[SCAN] ordered Ga0.5Al1.5O3 (R32, no. 155), R32 ordering, 50% unlike pairs (remark: doubtful: it includes the strain energy of another functional's geometry): formation energy = -3.1 eV atom⁻¹
[revPBE] PdCo3Fe4 (P4/mmm, no. 123) (remark: doubtful: it includes the strain energy of another functional's geometry): formation energy = 0.0 eV atom⁻¹
[MACE-MPA-0 (machine-learned potential)] AlCo2Si2 (P-3m1, no. 164): formation energy = -0.5 eV atom⁻¹
[DFT (PBE)] ZrTe2, free-standing 2D crystal: formation energy = -0.9 eV atom⁻¹
[DFT (PBE)] L12 Rh3Ta (remark: doubtful: it includes the strain energy of another functional's geometry): formation energy = -0.6 eV atom⁻¹
[SevenNet-0 (machine-learned potential)] Nb2PbBaO6 (P4/mmm, no. 123): formation energy = -2.4 eV atom⁻¹
[revTPSS] MgSnCdO3 (Pmm2, no. 25): formation energy = -1.5 eV atom⁻¹
[SevenNet-l3i5 (machine-learned potential)] Ca2LaRuO6 (R-3): formation energy = -2.4 eV atom⁻¹
[DFT (PBEsol)] InGa2AsSb2 (P3m1, no. 156): formation energy = -0.1 eV atom⁻¹
[r2SCAN+rVV10] ReSTe (P-6m2, no. 187): formation energy = -0.1 eV atom⁻¹
[DFT (PBEsol)] NbTi7C4 (R3m, no. 160) (remark: doubtful: it includes the strain energy of another functional's geometry): formation energy = -0.7 eV atom⁻¹
[rSCAN] ordered Ge0.5Si1.5C3 (Cm, no. 8) (remark: doubtful: it includes the strain energy of another functional's geometry): formation energy = 0.5 eV atom⁻¹